Calculated properties

According to r²SCAN+rVV10, a 5-atom Ir cluster on bare monoclinic WO3(001) (lowest flat-lying form) (remark: the flat form isn't level) has a minimum Ir-Ir interatomic distance in the cluster of 2.34 Å, a distance to the nearest surface O atom of 1.93 Å, a cluster charge by Bader (QTAIM) partitioning of 1.58 e, a cluster-projected net spin moment, Hirshfeld scheme of 2.6 μ_B and a cluster–support adhesion energy, E_adh (gas-phase cluster fixed in the adsorbed geometry as reference, positive for binding) of 6.84 eV.